Computed values

formula, symmetry, system, experiment, method, remark, result
hexagonal Ga3 Ir2 Ni1 Ti3, "P6̄2m, hexagonal", -, -, PBEsol, -, energy of formation -0.77 eV/atom
rhombohedral Al1 N2 Sc1, "R3m, rhombohedral", "uniaxially strained by +3% along [0001], zero transverse strain", -, PBEsol, -, calculated smallest direct gap 3.075 eV
rhombohedral Ba1 Ni1 Sn2, "R3̄m, rhombohedral", -, -, PBEsol, -, phonon-limited resistivity at 300 K 20.4 μΩ cm
Li2TlGaS4, I-4, -, -, PET-OMAD-S+D3(BJ) (machine-learned potential), -, shear modulus (Hill average) 17.52 GPa; Young's modulus (Hill average) 46.48 GPa; elastic constant C11 56.65 GPa; elastic constant C12 34.97 GPa; elastic constant C13 39.17 GPa; elastic constant C33 64.25 GPa
rhombohedral As2 S1 Se2, "R3̄m, rhombohedral", -, As2 S1 Se2 (amorphous): optical gap 1.94 eV, DD-RSH-CAM, -, calculated band gap 0.74 eV
rhombohedral Al5 As4 In2 P3, "R3m, rhombohedral", -, -, PET-OMAD-S (machine-learned potential), -, volume 23.2 Å³/atom
orthorhombic Ga2 Ge1 O4, "Ama2, orthorhombic", -, -, MACE-MPA-0 (machine-learned potential), -, energy of formation -1.78 eV/atom
Sc4TiO4, I4/m, -, -, PBEsol, -, elastic constant C33 279.8 GPa; elastic constant C44 87.39 GPa; Poisson's ratio (Hill average) 0.282; longitudinal speed of sound in a polycrystal 7.906 km/s; transverse speed of sound in a polycrystal 4.353 km/s; elastic Debye temperature 637.4 K
GeAsSe, Pnna, -3% biaxial strain in the (001) plane, -, r²SCAN+D3(BJ), -, longest distance from Se to its first shell of neighbours 2.363 Å; strain normal to the (001) plane 2.584 %
BaMoSe4, I41/a, -, -, r2SCAN, -, mean electron mass 1.03 m_e
tetragonal Br1 Cl3 Li2 Na2, "P4/mmm, tetragonal", -, -, PBEsol, doubtful: the cell and its end members may not have kept one structure, energy of mixing from Li4Cl3Br and Na4Cl3Br in the Pm-3m structure 30.39 meV/atom
hexagonal As1 Na1 Zn1, "P6₃/mmc, hexagonal", -, -, mBEEF, -, energy of formation -0.48 eV/atom